Simulation summary

rhombohedral Rh4Bi4Se3S (No. 146), [11-20] axis strained uniaxially by -0.8% by GGA-PBEsol -> calculated direct gap E_g,dir 0.659 eV
tetragonal NaInF2Cl2 (No. 123) by TM -> formation enthalpy -2.0 eV atom⁻¹